Computed values

Crystal & System & Method & Remark & Result \\
\hline
inward hopping of C at the Sc termination of ScSi(010) & lattice parameters c < a < b, C coverage 1.7 nm⁻², from the lowest-energy surface site to the lowest-energy site no deeper than 2.15 Å & rev-vdW-DF2 & not checked against measurements; run without spin, though it may be magnetic & overall classical barrier height (ZPE excluded) 0.75 eV; ZPE correction to the activation energy -0.02 eV; pre-exponential factor at 300 °C 6.4e+12 s⁻¹ \\
inward diffusion of B at the ferromagnetic Ni(100) surface & 1.8 B atoms/nm², from its most stable site on the surface to that up to 2.15 Å deep & r2SCAN+rVV10 on rescaled rev-vdW-DF2 geometries & not checked against measurements & overall classical barrier height (ZPE excluded) 1.01 eV \\
a-SiO2 at a surface coverage of 4.1 OH/nm² & reaction O-H* + O-Y(MeCp)2* → (O)2Y(MeCp)* + MeCpH (later ligand exchange; following O-H* + Y(MeCp)3 → O-Y(MeCp)2* + MeCpH; the grafted Y is bonded to one O and one OH of the surface), A_cell = 1.45 nm² & RPBE//r2SCAN+rVV10 & r2SCAN+rVV10 missed its lab check on barriers; one patch of a glass that a learned potential made; the path ends above the lowest product, and the step's own rise may be far lower & overall energy barrier including desorption (largest rise from any state to a subsequent one) 0.83 eV \\
inward diffusion of O at the TiN(100) surface & 1.4 O atoms/nm², from its most stable site on the surface to that up to 2.15 Å deep & r2SCAN+rVV10 on rescaled rev-vdW-DF2 geometries & not checked against measurements & overall classical barrier height (ZPE excluded) 3.58 eV \\
F out-diffusion at the Mo(100) surface & 1.3 F atoms/nm², from the most stable subsurface site within 2.15 Å of the surface to the most stable surface site & r2SCAN+rVV10 on rescaled rev-vdW-DF2 geometries & not checked against measurements & overall classical barrier height (ZPE excluded) 0.28 eV \\
AlN(10-10), with one NH2 on each top Al and one H on each top N & reaction N-AlMeCl* + H → N-AlMe* + HCl (ligand's removal by a hydrogen atom; following N-H* + AlMe2Cl → N-AlMeCl* + CH4; the grafted Al is bonded to one N and one NH2 of the surface), 0.93 nm² cell & HSE06-D3(BJ)//r2SCAN+rVV10 & not checked against measurements; a lower path may exist; includes a rearrangement after desorption; no saddle was found & overall energy barrier including desorption (largest rise from any state to a subsequent one) 1.42 eV \\
inward diffusion of carbon at the Al-terminated (110) face of γ-TiAl & indices of the four-atom cell, 1.5 C atoms/nm², from its most stable site up to 2.15 Å deep to that 2.15 to 5 Å deep & RPBE on rescaled rev-vdW-DF2 geometries & not checked against measurements; a whole plane shifted sideways, so it may depend on the slab's size & overall classical barrier height (ZPE excluded) 2.47 eV \\
C outdiffusion at θ-CuAl2(001) (Al termination) & 1.4 C atoms/nm², from the lowest-energy site at a depth of 2.15–5 Å to the lowest-energy site within 2.15 Å below the surface & r2SCAN+rVV10 on rescaled rev-vdW-DF2 geometries & not checked against measurements & overall classical barrier height (ZPE excluded) 0.67 eV \\
H-terminated Si(110) (one H per surface Si atom) & etch step (*Si)(*SiH)2SiH + Br(g) → (*Si)(*SiH)2Si• + HBr(g) (Br• taking H), A_cell = 1.25 nm² & RPBE//r2SCAN+rVV10 & r2SCAN+rVV10 missed its lab check on barriers; no saddle was found; semilocal DFT tends to lower or remove radicals' barriers & overall energy barrier (largest increase from any state to a subsequent one, including desorption) 0.04 eV \\
adsorbate-free, TiO2-terminated (001) slab of tetragonal SrTiO3 & etch step *OH + *OH → *O + H2O(g) (H2O forming from OH and a neighbouring OH; once the site has reacted with 2 HCl), 1.21 nm² slab cell & r2SCAN+rVV10 & not checked against measurements; a better way to the gas may need less; the initial surface may have a lower form & overall barrier including desorption (largest rise from any state to a later one) 2.08 eV \\
β-Si3N4(0001) with a NH2 coverage of 6.0 nm⁻² and a NH coverage of 6.0 nm⁻² & etch step (*N)2(*NH)SiF + HF(g) + H2O(g) → (*N)(*NH)SiF2 + *NH + H2O(g) (HF breaking the Si-N back bond (to *N), with H2O as the proton's relay), 1.50 nm² slab cell & ωB97M-V//r2SCAN+rVV10 with a CCSD(T) cluster correction & r2SCAN+rVV10 missed its lab check on barriers; a barrierless path may exist; a better way to the gas may need less; a higher saddle may lie on the way; the saddle covers only a later part of the step & overall barrier including desorption (largest rise from any state to a later one) 1.34 eV \\
LaF3(0001) & ligand transfer F* + Zn(CH3)2 → CH3* + ZnF(CH3), which hands CH3 to a top La atom (originally bonded to 9 F), 1.33 nm² cell & rev-vdW-DF2//r2SCAN+rVV10 & r2SCAN+rVV10 missed its lab check on barriers; a lower path may exist; the ligand ends on another atom & overall barrier including desorption (largest rise from any state to a later one) 2.29 eV \\
hydroxylated wurtzite ZnO(10-10), with 3.0 terminal OH, 3.0 bridging OH and 3.0 H2O per nm² & etch step *Zn + *OH + HBr(g) → *Zn-Br + H2O(g) (HBr turning OH into H2O), A_cell = 1.34 nm² & HSE06-D3(BJ)//r2SCAN+rVV10 & not checked against measurements; no saddle was found & overall energy barrier (largest increase from any state to a subsequent one, including desorption) 0.47 eV \\
S out-diffusion at the Cu(100) surface & θ = 1.7 S atoms nm⁻², segregation from the preferred site 2.15–4.3 Å deep to the preferred surface site & BEEF-vdW on rescaled rev-vdW-DF2 geometries & not checked against measurements; the saddle leads to a state with a displaced host atom & overall classical barrier height (ZPE excluded) 0.08 eV \\
TaN(0001) (θ phase), NH-terminated with every next-layer N site filled by NH & reaction N-H* + Ta(NtBu)(NEtMe)3 → N-Ta(NtBu)(NEtMe)2* + HNEtMe (first ligand exchange), in-plane supercell area 0.89 nm² & r2SCAN+rVV10 & this method missed its lab check on barriers; a higher saddle may lie on the way; crowded by its periodic images; includes a rearrangement after desorption; its electronic state is in doubt & overall energy barrier including desorption (largest rise from any state to a later one) 1.19 eV \\
a-InGaZnO4 at a surface coverage of 6.9 OH/nm² & reaction O-H* + Zr(NEtMe)4 → O-Zr(NEtMe)3* + HNEtMe (first ligand exchange), A_cell = 1.16 nm² & rev-vdW-DF2//r2SCAN+rVV10 & r2SCAN+rVV10 missed its lab check on barriers; no saddle was found; one patch of a glass that a learned potential made; the barrier from the intact adsorbed state is unknown; the path is probably at a poor site & overall energy barrier including desorption (largest rise from any state to a subsequent one) 0.07 eV \\
rutile SnO2(110), hydroxylated with 4.7 terminal OH/nm² and 4.7 bridging OH/nm² & reaction O-H* + Hf(NMe2)4 → O-Hf(NMe2)3* + HNMe2 (first ligand exchange), in-plane supercell area 1.29 nm² & HSE06-D3(BJ)//r2SCAN+rVV10 & r2SCAN+rVV10 missed its lab check on barriers; charge probably enters the slab's conduction band, so it's sensitive to the k-mesh and method; no saddle was found; sensitive to the slab's thickness & overall energy barrier including desorption (largest rise from any state to a later one) 0.33 eV \\
migration of the H atom from a deeper site toward the Si-terminated (10-12) surface of TaSi2 & least strongly bound atom of the H adlayer (9.8 nm⁻², 10 per cell), from its lowest-energy site within 2.15 Å below the surface to its lowest-energy adsorption site, other adatoms remaining on the surface & rev-vdW-DF2 & not checked against measurements; metastable, as a structure with another adatom moved lies lower & overall classical barrier height (ZPE excluded) 0.24 eV; ZPE correction to the activation energy -0.04 eV; pre-exponential factor at 300 °C 9.4e+12 s⁻¹ \\
β-ZrF4(100) with one added ZrF4 unit & ligand transfer F* + Zn(C2H5)2 → C2H5* + ZnF(C2H5), which hands C2H5 to the added Zr atom (originally bonded to 6 F), 1.54 nm² cell & rev-vdW-DF2//r2SCAN+rVV10 & r2SCAN+rVV10 missed its lab check on barriers; a lower path may exist; the product has a lower form & overall barrier including desorption (largest rise from any state to a later one) 2.04 eV \\
inward diffusion of O at the Si-terminated (021) face of the C49 phase of TiSi2 & axes a < c < b, the most weakly bound atom of an adsorbed layer of 4.9 O atoms/nm² (4 per cell), with the others left on the surface, from its most stable site on the surface to that up to 2.37 Å deep & BEEF-vdW on rescaled rev-vdW-DF2 geometries & not checked against measurements; the real surface would probably be partly covered by its own adatoms & overall classical barrier height (ZPE excluded) 2.21 eV \\
chlorinated α-Al2O3(0001) with 5.1 terminal Cl/nm² and 5.1 bridging OH/nm² & reaction O-H* + Hf(NEtMe)4 → O-Hf(NEtMe)3* + HNEtMe (first ligand exchange), in-plane supercell area 1.37 nm² & RPBE//r2SCAN+rVV10 & r2SCAN+rVV10 missed its lab check on barriers; other bonds change too; the path ends above the lowest product, and the step's own rise may be far lower & overall energy barrier including desorption (largest rise from any state to a later one) 3.43 eV \\
N migration toward the interior of TiSi at its Si/Ti-terminated (210) facet & axes b < c < a, 1.0 N atoms/nm², from its most stable site on the surface to that up to 2.15 Å deep & r2SCAN+rVV10 on rescaled rev-vdW-DF2 geometries & not checked against measurements; a lower route may have been missed & overall classical barrier height (ZPE excluded) 1.39 eV \\
H-terminated Si(001)-(2×1) & reaction GeH3(g) + H* → GeH4(g) (abstraction by a radical) at a surface Ge atom next to Ge, A_cell = 2.36 nm² & RPBE//r2SCAN+rVV10 & r2SCAN+rVV10 missed its lab check on barriers; no saddle was found & overall energy barrier including desorption (largest rise from any state to a subsequent one) 0.00 eV \\
OH-terminated amorphous HfO2 (6.7 OH/nm²) & reaction O-H* + ZrCp(NMe2)3 → O-Zr(C5H5)(NMe2)2* + HNMe2 (first ligand exchange), in-plane supercell area 1.19 nm² & HSE06-D3(BJ)//r2SCAN+rVV10 & r2SCAN+rVV10 missed its lab check on barriers; a barrierless path may exist; one patch of a glass that a learned potential made; other bonds change too; the path ends above the lowest product, and the step's own rise may be far lower & overall energy barrier including desorption (largest rise from any state to a later one) 0.45 eV \\
H out-diffusion at the Rh(100) surface & least strongly bound atom of the H adlayer (15.5 nm⁻², 9 per cell), from its lowest-energy site within 2.15 Å below the surface to its lowest-energy adsorption site, other adatoms remaining on the surface & rev-vdW-DF2 & not checked against measurements & overall classical barrier height (ZPE excluded) 0.24 eV; ZPE correction to the activation energy 0.06 eV; pre-exponential factor at 300 °C 6.2e+12 s⁻¹ \\